First-principles data

AFQMC on cohesion (against r2SCAN) gives hexagonal CaLiP (P-6m2, #187) an AFQMC correction to E_coh of -0.09 eV per atom.
HSE06+D3 gives Cu2ZnGeTe4 (I-4) a computed min. direct gap of 0.96 eV, a computed fundamental gap including spin–orbit effects of 0.50 eV, a mass density of 6.17 g/cm^3 and an energy relative to competing phases of -5 meV per atom. Experimentally, Cu2ZnGeTe4 (stannite, I-42m) has a density of 6.067 g/cm³ (300 K, X-ray).
r²SCAN gives the orthorhombic MgO3V (110) surface (Cmcm, #63) a specific surface energy of 1.00 J/m2.
r²SCAN predicts that LiCaGe2 (Pnma) has a formation energy of -0.58 eV per atom.